Calculated properties

| Compound | Case | Theory | Remark | Initial-state O 1s binding-energy shift (relative to its element's mean in the defect-free film) [eV] | Initial-state O 1s binding-energy shift (relative to the same atom without the defect) [eV] |
|---|---|---|---|---|---|
| low-density a-InGaZnO4 model with ρ = 5.24 g·cm⁻³ | O atom (bonded to 1 In, 2 Ga and 1 Zn; 2.82 Å from the defect) at interstitial H (charge +1; as a hydroxyl; nearest metals Ga at 2.5 Å, Ga at 2.6 Å, Zn at 2.6 Å, In at 2.7 Å and Ga at 2.9 Å) | r2SCAN meta-GGA | not checked against measurements; a learned potential made the glass; without the cell's charged background, about 0.2 eV higher per unit of positive charge; with the core hole its sign may differ | 0.84 | 0.13 |